DFT results

| Crystal | Space group | System | Functional | Remark | Result |
|---|---|---|---|---|---|
| Si₂H₆(ads) → SiH₃SiH₂(ads) + H(ads) on tetragonal WSi₂(112) (Si termination, Si precoverage 14.5 nm⁻²) | - | 1.24 nm² surface supercell | rev-vdW-DF2 | the surface itself rearranges; the layer rearranges into a lower form than its reference; the search may have missed a lower arrangement of the layer | transition-state Si–H bond length for the bond being broken 1.68 angstrom; modulus of the imaginary harmonic frequency of the transition structure on a rigid slab 170 cm-1; net atomic Bader charges summed over the adsorbate in the transition state -0.25 e; ZPE correction to Ea,fwd -0.05 eV |
| amorphous In-Ga oxide (In:Ga = 1:2) | - | Ga atom (bonded to 4 O; 3.48 Å from the defect) at an O vacancy (charge +2; the missing O was bonded to 3 Ga; nearest metals Ga at 1.8 Å, Ga at 2.1 Å, Ga at 2.8 Å, In at 3.1 Å and Ga at 3.5 Å) | r2SCAN meta-GGA | not checked against measurements; a learned potential made the glass; without the cell's charged background, about 0.2 eV higher per unit of positive charge; with the core hole its sign may differ | initial-state Ga 1s core-level binding energy shift relative to the Ga average in the defect-free film -0.01 eV; initial-state contribution to the Ga 1s binding energy shift, referenced to the same atom with no defect present -0.17 eV |
| Nb4N3 | I4/mmm | Mg migration by the vacancy mechanism, on Nb's site, paired with a vacancy of Nb, rich limits set by the pure elements or spontaneous vacancies, ignoring other compounds | optB86b-vdW on r²SCAN geometries | the same calculation in r2SCAN missed its lab check; diffusion in real samples may be far faster | Nb-rich activation energy for diffusion via equilibrium vacancies 5.39 eV; N-rich activation energy for diffusion via equilibrium vacancies 3.38 eV |
| bare Pt(111) | - | ordered monolayer of the sulfonic acid C12H26O3S (R-SO3H → RSO3* + ½ H2, R = dodecyl) | optB88-vdW on rev-vdW-DF2 geometries | not checked against measurements; a small difference, which magnifies errors; at one density or more, includes a rearrangement of the surface | grafting energy per additional molecule between grafting densities of 3.75 and 4.28 nm⁻² (negative = favourable) -1.7 eV; grafting energy per additional molecule between grafting densities of 4.28 and 5.00 nm⁻² (negative = favourable) -1.8 eV |
| Sr incorporated in place of Hf in a stack of (010)-oriented monoclinic HfO₂ between (110)-oriented molybdenum electrodes with 5.6 additional O per nm² | - | 2.9 Å from the outer electrode plane, interface 1, nearest neighbours 7 O, 9.4×10¹³ per cm² | r2SCAN meta-GGA | one site in one model; only its sign was checked against measurements | ΔΦB,n (> 0 when the effective work function increases) 0.27 eV |
| first intermediate in the aqueous cleavage of the Si-Si bond of SiH3-SiH3 (a cluster model of silicon) by OH⁻ | - | 1 further explicit water, etchant at 1 mol/L, associative path; at this point: adduct | ωB97M-V/SMD//B3LYP-D4 | - | Si-Si WBO (bond to leaving group) 0.95; q_IAO(central Si) 0.57 e; IAO-derived partial atomic charge on the Si being displaced 0.29 e; Wiberg bond index (WBI) for the new Si-O bond 0.39 |
| cyclo[CH2CH2CH2CH2CH] adsorbed on Al/Cu-terminated η2-CuAl(001) (axes b < c < a) | - | - | rev-vdW-DF2 | this method missed its lab check | ΔE_form (ref. CH₄(g) and H₂(g)) 3.15 eV |
| α-quartz SiO₂(10-10) surface with 7.6 vicinal silanols/nm² | - | band of the Si-O stretch of OH bonded to Si (one mode per cell) at the reacting site before the step O-H* + SiMe3(NMe2) → O-SiMe3* + HNMe2, 1.3 nm² supercell | rev-vdW-DF2 | such values missed their lab check in r2SCAN+rVV10; less sure, as it couples to atoms that were held | harmonic frequency 878 cm-1 |
| one Cd atom on free-standing monolayer 1H-WS2 with two neighbouring empty S columns | - | - | HSE06+rVV10 on r²SCAN+rVV10 geometries | not checked against measurements | trans-sheet penetration energy barrier measured from the as-landed position 3.18 eV |
| Mo₂N | I4₁/amd, no. 141 | free-standing (101) nanofilm (thickness 1.12 nm), 18 atomic layers, Mo termination top and bottom, bulk-truncated d12 = 0.94 Å to the mixed Mo/N layer, 300 K, I ∥ [010] | RPBE on rescaled r²SCAN geometries | not checked against measurements | Sharvin conductance per unit width with EF shifted by -0.2 eV 6.11 G₀/nm; Sharvin conductance per unit width with EF shifted by -0.1 eV 5.95 G₀/nm; Sharvin conductance per unit width with EF shifted by +0.1 eV 6.44 G₀/nm; Sharvin conductance per unit width with EF shifted by +0.2 eV 6.48 G₀/nm |
| aqueous cleavage of the Si-Ge bond of SiH-Ge at a corner of a ten-atom cage cut from silicon and capped with H, as on a (111) face, with Si elsewhere (a cluster model of SiGe) by HF | - | 1 M etchant, 3 more waters treated explicitly, associative channel | ωB97M-V/SMD//B3LYP-D4 | this method missed its lab check; rough, as its top isn't a saddle; ωB97M-V's barriers for Ge and SiGe are far above those from measured etch rates | gas-phase electronic contribution to the activation free energy at 25 °C 116.6 kJ mol⁻¹; solvation contribution to the Gibbs free energy of activation (implicit solvent, 25 °C) -56.9 kJ mol⁻¹; zero-point correction to the Gibbs free energy barrier at 25 °C 0.9 kJ mol⁻¹; thermal enthalpy term in the activation free energy at 25 °C 1.1 kJ mol⁻¹; entropy term (-TΔS) of the free energy barrier at 25 °C 50.0 kJ mol⁻¹ |
| zinc blende Si₀.₅Ge₀.₅ | F-43m, no. 216 | mercury on the silicon site, an ordered alloy, charge -1, spin 1/2, about Cs symmetry, nucleus: Ge with 3 Si at 2.36 to 2.39 Å and 1 Hg at 2.51 Å, 4.1 Å from the atom with the most spin, mean of 2 alike | DD-PBE0 on HSE06 geometries | sensitive to the k-mesh | spin density integrated over the atom's Voronoi cell 0.036 electrons |